Simulation summary

Task: estimate the PET-OMat-S (machine-learned potential) result for InGaAlP3 in P3m1.
Answer: volume 22.6 Å³/atom

Q: What does DFT-LDA give for MnPdPtRu in Pmmm, no. 47 (remark: not the ground state)?
A: The net moment is 0.68 μB/atom.

Task: estimate the SCAN result for delta-Ni3Sb.
Answer: density of states within about 0.2 eV of the Fermi level 0.691 states/eV per atom

Q: What does DFT (PBEsol) give for GaLi2Mg in P63/mmc, no. 194?
A: The energy of formation is -0.16 eV/atom.